GFN1-xTB (tight binding) gives Si3Ge (space group P-4m2) a volume per atom of 22.6 Å³/atom.